DFT results

Q: What does r²SCAN+rVV10 give for Ba2GeTe2Se2 in P21/m?
A: The formation energy per atom is -1.5 eV per atom.

Task: estimate the r²SCAN+rVV10 result for copper dialuminide (110) (I4/mcm) on tetraindium triselenide (010) (Pnnm) (remark: this method failed a lab check: work of separation).
Answer: work of separation (WoS) 0.629 J m⁻²